{"compound": "CHC adsorbed on Rh(211) precovered with 19.7 O per nm²", "system": "1.07 nm² cell", "method": "r2SCAN+rVV10//rev-vdW-DF2", "remark": "the same calculation in rev-vdW-DF2 missed its lab check on clean surfaces; the surface itself rearranges; the energy of spin polarization is rev-vdW-DF2's; the layer rearranges into a higher form than its reference, and a lower one may exist; an adsorbed state may be short-lived; may include a further rebuilding of the surface; the slab's lower magnetic state isn't used", "formation energy referenced to gas-phase CH4 and H2 [eV]": 3.70, "weakening of adsorption relative to the clean surface (positive if weaker) [eV]": 2.11}
{"compound": "adsorbed NiCl on NiSi(111) (mixed Ni/Si termination, Ni precoverage 7.8 nm⁻²)", "system": "cell cross-section 1.16 nm^2", "method": "RPBE//rev-vdW-DF2", "remark": "the same calculation in rev-vdW-DF2 missed its lab check on clean surfaces", "E_f [reference phases: Ni(s), HCl(g), H2(g)] [eV]": -1.30, "weakening of adsorption relative to the clean surface (positive if weaker) [eV]": 0.31}
{"compound": "Ir(CO)2/Ir(100)", "method": "r2SCAN+rVV10//rev-vdW-DF2", "remark": "the same calculation in rev-vdW-DF2 missed its lab check", "reaction energy to form it from solid iridium and gaseous CH4, H2O and H2 [eV]": 2.40}
{"compound": "SiHCl2 adsorbed on Si-terminated NbSi2(10-12) precovered with 16.3 F per nm²", "system": "1.53 nm² cell", "method": "optB88-vdW//rev-vdW-DF2", "remark": "the same calculation in rev-vdW-DF2 missed its lab check on clean surfaces; the surface itself rearranges; the layer rearranges into a higher form than its reference, and a lower one may exist; an adsorbed state may be short-lived; the layer has a lower arrangement that the search missed; may include a further rebuilding of the surface", "E_form (ref. HCl(g), SiH4(g), H2(g)) [eV]": -0.84, "weakening of adsorption relative to the clean surface (positive if weaker) [eV]": 1.66}
{"compound": "O2_i molecule in a-In-Ga-Zn-O at an In:Ga:Zn atomic ratio of 2:1:3", "system": "adjacent to a void, where the 0 charge state is a spin-triplet O2 molecule with one O coordinated to no cation and the other to Zn at 2.39 Å, Fermi energy at the conduction band edge, with respect to gaseous O2", "method": "r2SCAN", "remark": "a learned potential made the glass; not checked against measurements, and a related check on crystals missed; without dispersion; one site in one model", "charged-state formation energy (q = -2) [eV]": 0.07}
{"compound": "N-on-O substitutional defect near the amorphous HfO2/amorphous InGa3Zn2O8 heterointerface", "system": "1.1 Å into the amorphous HfO2 from interface 1, at a site bonded to 3 Hf, Fermi level at the VBM of amorphous InGa3Zn2O8, against N2 molecules and O2 molecules", "method": "r2SCAN", "remark": "one site in one model; includes a wider rearrangement of the stack; not converged with the cell's size; not checked against measurements", "ΔH_f (q = +5) [eV]": -2.43, "ΔH_f (q = +4) [eV]": -1.17, "ΔH_f (q = +3) [eV]": 0.66, "ΔH_f (q = +2) [eV]": 2.40, "ΔH_f (q = +1) [eV]": 3.88}
{"compound": "substitutional F on the O site in amorphous Ga-Zn-O (Ga:Zn = 1:2)", "system": "in place of an O atom that was bonded to Ga at 1.86 and 1.88 Å and Zn at 1.96 Å, Fermi level at the bottom of the conduction band, with 1/2 F2 and 1/2 O2 as references", "method": "HSE06 (relaxed in HSE06)", "remark": "a learned potential made the glass; not checked against measurements; one site in one model", "charged-state formation energy (q = +1) [eV]": -0.11, "charged-state formation energy (q = -1) [eV]": 0.70}
{"compound": "COOH on the (110) surface of molybdenum precovered with 1.8 CH2CHCHCH2 species per nm²", "system": "cell cross-section 1.12 nm^2", "method": "r2SCAN+rVV10//rev-vdW-DF2", "remark": "the same calculation in rev-vdW-DF2 missed its lab check on clean surfaces; the layer has a lower arrangement that the search missed", "E_form (ref. H2O(g), CH4(g), H2(g)) [eV]": 0.57, "weakening of adsorption relative to the clean surface (positive if weaker) [eV]": -0.03}
{"compound": "Ru(PhEt) adsorbed on Ru(10-15) precovered with 13.3 O per nm²", "system": "1.35 nm² cell, PhEt: ethylbenzene", "method": "optB88-vdW//rev-vdW-DF2", "remark": "the same calculation in rev-vdW-DF2 missed its lab check on clean surfaces; the search may have missed a lower arrangement of the layer", "E_f [reference phases: Ru(s), CH4(g), H2(g)] [eV]": 6.32}
{"compound": "O_i near the a-Al2O3/a-InGaZn4O7 interface", "system": "0.7 Å into the amorphous Al2O3 from interface 1, bonded to 1 Al + 3 Zn at charge +1, bonded to 1 Al + 1 Ga + 1 Zn at charge -2, Fermi level at the VBM of amorphous InGaZn4O7, against O2 molecules", "method": "HSE06", "remark": "one site in one model; the defect moves or rebonds away from this site; not converged with the cell's size; not checked against measurements", "ΔH_f (q = 0) [eV]": 1.30}
{"compound": "nitrogen incorporated in place of oxygen in a low-density amorphous InGaZnO4 network (mass density 4.75 g/cm³)", "system": "E_F at CBM, vs. ½N2 and ½O2, original O-site coordination: 1 Ga (1.84 Å) + 2 In (2.04, 2.11 Å)", "method": "r2SCAN", "remark": "a learned potential made the glass; not checked against measurements, and a related check on crystals missed; one site in one model", "charged-state formation energy (q = +1) [eV]": 5.26}
{"compound": "NiH(tmeda)Cl adsorbed on Al-terminated NiAl(100)", "system": "tmeda: tetramethylethylenediamine", "method": "rev-vdW-DF2", "remark": "this method missed its lab check", "formation energy relative to Ni(s), CH4(g), NH3(g), HCl(g) and H2(g) [eV]": 0.99}